cubic strontium fluoride / GGA-PBE / formation energy -4.0 eV/atom [experiment: formation enthalpy = -290.9 kcal/mol, or -4.205 eV/atom (CaF2 type, 298 K)]
orthorhombic zirconium monosilicide [Cmmm, orthorhombic] / GGA-PBEsol / formation energy -0.6 eV/atom [experiment: ZrSi (phase not stated): formation enthalpy = -160 kJ/mol]
monoclinic SnGe₃Te₄ [Cm, monoclinic] / TPSS (remark: doubtful: it includes the strain energy of another functional's geometry) / formation energy -0.1 eV/atom
Ga2Al2Sb3As [R3m] / GGA-PBEsol (remark: doubtful: it includes the strain energy of another functional's geometry) / formation energy -0.1 eV/atom
tetragonal Ti₂LaKO₆ [P4/mmm, tetragonal] / DFT-LDA (remark: doubtful: it includes the strain energy of another functional's geometry) / formation energy -3.4 eV/atom
MoWS₃Se, ultrathin sheet / GGA-PBE / formation energy -0.8 eV/atom
Ce2Zn17 [R-3m] / GGA-PBE / formation energy -0.2 eV/atom
rhombohedral Zr₂Ru₃N₅ [R3̄m, rhombohedral] / revPBE (remark: doubtful: it includes the strain energy of another functional's geometry) / formation energy -0.4 eV/atom
rhombohedral Bi₄Se₃ [R3̄m, rhombohedral] / PET-OMAD-S (machine-learned potential) / formation energy -0.3 eV/atom
trigonal TiSi₅C₆ [P3m1, trigonal] / GGA-PBEsol / formation energy -0.2 eV/atom
Mn2AuAl [P4/mmm] / GGA-PBE / formation energy -0.1 eV/atom
orthorhombic TaSrNO₂ [Pmm2, orthorhombic] / MACE-MPA-0 (machine-learned potential) (remark: doubtful) / formation energy -2.5 eV/atom
PdNiSn2 [Pmn21] / GGA-PBEsol / formation energy -0.4 eV/atom
trigonal Co₃NiSiPb [P3m1, trigonal] / DFT-LDA (remark: doubtful: it includes the strain energy of another functional's geometry) / formation energy 0.0 eV/atom
InBSb2 [R3m] / LAK (remark: doubtful: it includes the strain energy of another functional's geometry) / formation energy 0.4 eV/atom
W2SSe3 [P3m1] / GGA-PBE (remark: doubtful: it includes the strain energy of another functional's geometry) / formation energy -0.6 eV/atom
Sr3PbTi2O9 [P4/mmm] / SevenNet-l3i5 (machine-learned potential) / formation energy -2.6 eV/atom
orthorhombic EuK₂Sb₅ [Cmc2₁, orthorhombic] / PBE+U / formation energy -0.4 eV/atom
CuPt-ordered In₂AsSb [R3m, rhombohedral] / GGA-PBEsol / formation energy -0.1 eV/atom
rhombohedral Nb₂CSi [R3̄m, rhombohedral] / GGA-PBE / formation energy -0.5 eV/atom
tetragonal GeBiGaTe₄ [I4̄m2, tetragonal] / GGA-PBE / formation energy 0.0 eV/atom
rhombohedral NiRu [R3̄m, rhombohedral] / revTPSS (remark: doubtful: it includes the strain energy of another functional's geometry) / formation energy 0.2 eV/atom
trigonal AlScInN₃ [P3m1, trigonal] / BLYP (remark: doubtful: it includes the strain energy of another functional's geometry) / formation energy -1.1 eV/atom
27R-silicon carbide [R3m, rhombohedral] / AM05 / formation energy -0.3 eV/atom [experiment: SiC (cubic, beta, F-43m): formation enthalpy = -65.3 kJ/mol (298.15 K)]
orthorhombic ZrHfSi₂O₈ [Pmm2, orthorhombic] / GGA-PBE (remark: doubtful: it includes the strain energy of another functional's geometry) / formation energy -2.5 eV/atom
orthorhombic NbTaP₂ [Fmm2, orthorhombic] / GGA-PBEsol / formation energy -1.1 eV/atom
orthorhombic Al₂Ni₂CoTi [Amm2, orthorhombic] / GGA-PBEsol / formation energy -0.5 eV/atom
cubic FeNi [Pm3̄m, cubic] / GGA-PBEsol / formation energy 0.1 eV/atom
Rb2Mn3O7 [P-421m] / PBE+U / formation energy -1.7 eV/atom
hexagonal PtMo₃S₈ [P6̄m2, hexagonal] / PBE+D3(BJ) / formation energy -0.7 eV/atom
WRu3O8 [Pmmm] / TPSS (remark: doubtful: it includes the strain energy of another functional's geometry) / formation energy -1.2 eV/atom
orthorhombic NiPt₃Si₄ [Cmc2₁, orthorhombic] / LAK (remark: doubtful: it includes the strain energy of another functional's geometry) / formation energy -0.5 eV/atom